Crystal; Symmetry; Method; Remark; Ionization energy [eV]
W₂NdPrN₆ (010); Pc; DFT (r2SCAN); 4f levels left out; 5.37